{"compound": "In2GaBi3", "space_group": "Cm", "method": "DFT (PBEsol)", "density of states within about 0.2 eV of the Fermi level [states/eV per atom]": 0.426}
{"compound": "tetragonal AlAgCu2", "space_group": "P4mm", "method": "HSE06 hybrid DFT", "density of states within about 0.2 eV of the Fermi level [states/eV per atom]": 0.218, "mean Fermi velocity [10⁵ m/s]": 12.35}
{"compound": "tetragonal Pt2AuCu", "space_group": "P4/mmm", "method": "r2SCAN meta-GGA", "density of states within about 0.2 eV of the Fermi level [states/eV per atom]": 0.828, "mean Fermi velocity [10⁵ m/s]": 4.543, "Drude plasma energy (mean over directions) [eV]": 6.867, "Drude plasma energy (in the basal plane) [eV]": 7.180, "Drude plasma energy (along c) [eV]": 6.194, "resistivity times mean free path, ρλ (mean over directions) [10⁻¹⁶ Ω m²]": 7.770}
{"compound": "monoclinic VP4 (vanadium tetraphosphide)", "space_group": "C2/c", "system": "-2.4% biaxial strain in the (100) plane", "method": "DFT (PBEsol)", "density of states within about 0.2 eV of the Fermi level [states/eV per atom]": 0.424, "energy relative to the unstrained cell [meV/atom]": 13.84, "mean in-plane stress, positive in tension [GPa]": -6.313}
{"compound": "LaAg3Zn2", "space_group": "P6/mmm", "system": "on the lattice of LaPt3Zn2", "method": "HSE06 hybrid DFT", "density of states within about 0.2 eV of the Fermi level [states/eV per atom]": 0.483}
{"compound": "orthorhombic BaGa", "space_group": "Imma", "method": "rev-vdW-DF2", "density of states within about 0.2 eV of the Fermi level [states/eV per atom]": 0.697, "mean Fermi velocity [10⁵ m/s]": 4.218}
{"compound": "orthorhombic La2AlSi", "space_group": "Amm2", "method": "r2SCAN meta-GGA", "density of states within about 0.2 eV of the Fermi level [states/eV per atom]": 0.859, "mean Fermi velocity [10⁵ m/s]": 2.653, "Drude plasma energy (mean over directions) [eV]": 2.842, "resistivity times mean free path, ρλ (mean over directions) [10⁻¹⁶ Ω m²]": 19.82}
{"compound": "monoclinic HfSSe", "space_group": "C2/m", "system": "on the lattice of PtSSe", "method": "rVV10", "density of states within about 0.2 eV of the Fermi level [states/eV per atom]": 0.058}
{"compound": "orthorhombic HfZrC", "space_group": "Pmn21", "method": "BEEF-vdW", "density of states within about 0.2 eV of the Fermi level [states/eV per atom]": 0.671}
{"compound": "orthorhombic Nb3Mo3Al2", "space_group": "Pmm2", "method": "TM", "density of states within about 0.2 eV of the Fermi level [states/eV per atom]": 0.957}
{"compound": "Sn2S3Te", "space_group": "P3m1", "method": "BEEF-vdW", "remark": "doubtful: it relaxed to a cell whose proportions differ from the given one's by over 8%", "density of states within about 0.2 eV of the Fermi level [states/eV per atom]": 0.283}
{"compound": "tetragonal AgPt", "space_group": "P4/nmm", "method": "MS1", "density of states within about 0.2 eV of the Fermi level [states/eV per atom]": 0.894, "mean Fermi velocity [10⁵ m/s]": 3.980}
{"compound": "Ca2AgSn", "space_group": "Fm-3m", "method": "DFT-LDA", "density of states within about 0.2 eV of the Fermi level [states/eV per atom]": 0.442, "mean Fermi velocity [10⁵ m/s]": 5.765}
{"compound": "tetragonal Zr2TiAu", "space_group": "P4/mmm", "system": "on the lattice of Zr2TiCu", "method": "WC+SOC", "density of states within about 0.2 eV of the Fermi level [states/eV per atom]": 0.806}
{"compound": "tetragonal SrHfAu2", "space_group": "P4/mmm", "method": "WC", "density of states within about 0.2 eV of the Fermi level [states/eV per atom]": 0.754}
{"compound": "rhombohedral HfNiSi4", "space_group": "R-3m", "system": "on the lattice of TiNiSi4", "method": "HSE06 hybrid DFT", "remark": "doubtful: the average over energy may be far from the value at the Fermi level itself, and can even change the other way", "density of states within about 0.2 eV of the Fermi level [states/eV per atom]": 0.215}
{"compound": "ZrPtGa", "space_group": "P63/mmc", "method": "MS0", "density of states within about 0.2 eV of the Fermi level [states/eV per atom]": 0.573}
{"compound": "tetragonal AlRuAs", "space_group": "P4/nmm", "system": "on the lattice of MgRuAs", "method": "DFT (PBEsol)", "density of states within about 0.2 eV of the Fermi level [states/eV per atom]": 0.246, "Drude plasma energy (mean over directions) [eV]": 2.655, "Drude plasma energy (in the basal plane) [eV]": 2.124, "Drude plasma energy (along c) [eV]": 3.482, "resistivity times mean free path, ρλ (mean over directions) [10⁻¹⁶ Ω m²]": 39.68, "resistivity times mean free path, ρλ (in the basal plane) [10⁻¹⁶ Ω m²]": 53.81}
{"compound": "Sc3Cu2Zn", "space_group": "P4/mmm", "system": "-1% uniaxial strain along [110]", "method": "r2SCAN meta-GGA", "density of states within about 0.2 eV of the Fermi level [states/eV per atom]": 0.627, "energy relative to the unstrained cell [meV/atom]": 0.537, "uniaxial stress, positive in tension [GPa]": -1.251}
{"compound": "Fe2Si", "space_group": "P-3m1", "system": "+0.5% biaxial strain in the (0001) plane", "method": "TM", "density of states within about 0.2 eV of the Fermi level [states/eV per atom]": 0.445, "spin polarisation near the Fermi level [%]": 83.42, "largest spin moment on one atom [μB]": 2.583, "energy relative to the unstrained cell [meV/atom]": 0.888, "mean in-plane stress, positive in tension [GPa]": 2.869}
{"compound": "Ti2NiAg", "space_group": "Fm-3m", "method": "DFT-LDA", "density of states within about 0.2 eV of the Fermi level [states/eV per atom]": 1.635, "mean Fermi velocity [10⁵ m/s]": 2.392}
{"compound": "rhombohedral CrZrCN", "space_group": "R3m", "method": "MS1", "remark": "not the ground state", "density of states within about 0.2 eV of the Fermi level [states/eV per atom]": 0.233, "mean Fermi velocity [10⁵ m/s]": 4.207, "spin polarisation near the Fermi level [%]": 53.65, "largest spin moment on one atom [μB]": 2.677}
{"compound": "Ti2CuAg3", "space_group": "P-6m2", "system": "-0.75% biaxial strain in the (11-20) plane", "method": "HSE03", "density of states within about 0.2 eV of the Fermi level [states/eV per atom]": 0.629, "energy relative to the unstrained cell [meV/atom]": 1.211, "mean in-plane stress, positive in tension [GPa]": -1.720}
{"compound": "orthorhombic PdAg5", "space_group": "Cmmm", "system": "+2.4% biaxial strain in the (100) plane, other dimensions held", "method": "DFT (PBEsol)", "density of states within about 0.2 eV of the Fermi level [states/eV per atom]": 0.279, "energy relative to the unstrained cell [meV/atom]": 14.81, "mean in-plane stress, positive in tension [GPa]": 5.701}
{"compound": "Nb2CrMn", "space_group": "Fm-3m", "system": "-2% uniaxial strain along [001]", "method": "DFT (PBEsol)", "density of states within about 0.2 eV of the Fermi level [states/eV per atom]": 0.793, "mean Fermi velocity [10⁵ m/s]": 4.023, "energy relative to the unstrained cell [meV/atom]": 6.516, "uniaxial stress, positive in tension [GPa]": -7.485}
{"compound": "tetragonal NiRh2Zn3", "space_group": "P4/mmm", "system": "on the lattice of NiAu2Zn3", "method": "DFT (PBEsol)", "density of states within about 0.2 eV of the Fermi level [states/eV per atom]": 0.600, "Drude plasma energy (along c) [eV]": 4.362, "resistivity times mean free path, ρλ (mean over directions) [10⁻¹⁶ Ω m²]": 11.09, "resistivity times mean free path, ρλ (in the basal plane) [10⁻¹⁶ Ω m²]": 9.915, "resistivity times mean free path, ρλ (along c) [10⁻¹⁶ Ω m²]": 14.55}
{"compound": "rhombohedral Mo2TiTe6", "space_group": "R-3", "system": "on the lattice of Hf2TiTe6", "method": "r2SCAN meta-GGA", "density of states within about 0.2 eV of the Fermi level [states/eV per atom]": 0.475, "spin polarisation near the Fermi level [%]": 70.79, "largest spin moment on one atom [μB]": 2.160}
{"compound": "hexagonal TiTaInC", "space_group": "P-6m2", "system": "on the lattice of TiVInC", "method": "r2SCAN meta-GGA", "density of states within about 0.2 eV of the Fermi level [states/eV per atom]": 0.307}
{"compound": "tetragonal Y2ZnGa", "space_group": "P4/mmm", "method": "r2SCAN meta-GGA", "density of states within about 0.2 eV of the Fermi level [states/eV per atom]": 0.595, "mean Fermi velocity [10⁵ m/s]": 3.915, "Drude plasma energy (mean over directions) [eV]": 3.750, "Drude plasma energy (in the basal plane) [eV]": 3.917, "Drude plasma energy (along c) [eV]": 3.392, "resistivity times mean free path, ρλ (mean over directions) [10⁻¹⁶ Ω m²]": 17.98}
{"compound": "Ti4Zn", "space_group": "I4/mmm", "method": "DFT (PBEsol)", "density of states within about 0.2 eV of the Fermi level [states/eV per atom]": 1.200, "shear modulus (Hill average) [GPa]": 42.84, "Young's modulus (Hill average) [GPa]": 114.4, "elastic constant C11 [GPa]": 167.0, "elastic constant C12 [GPa]": 72.02, "elastic constant C13 [GPa]": 103.6}
{"compound": "trigonal ordered In0.5Ga0.5Bi", "space_group": "P3m1", "method": "DFT-LDA", "density of states within about 0.2 eV of the Fermi level [states/eV per atom]": 0.080}
{"compound": "tetragonal Hf3S2", "space_group": "I4/mmm", "method": "rVV10", "density of states within about 0.2 eV of the Fermi level [states/eV per atom]": 0.317, "shear modulus (Hill average) [GPa]": 63.12, "Young's modulus (Hill average) [GPa]": 153.6, "elastic constant C11 [GPa]": 216.5, "elastic constant C12 [GPa]": 116.5, "elastic constant C13 [GPa]": 55.24}